At the DFT (PBEsol) level, B12GeC2 (space group No. 8) ([001] axis strained uniaxially by -1.2%) shows a first-shell Ge bond distance (max.) of 2.107 Å and a mean lateral strain ε_lat of 0.291 %.

According to PET-OMat-S (machine-learned potential), AlSiGeTaO8 (space group No. 119) (under biaxial strain of +0.5% in the (001) plane) has a V/N of 10.4 Å³ per atom.

According to r2SCAN+D3(BJ), Ga6P5As (space group No. 156) has a computed electronic band gap of 1.33 eV.

According to r2SCAN meta-GGA, an ultrathin sheet of ordered Ge0.5Sn0.5I2 has an ionization potential (IP) of 6.01 eV.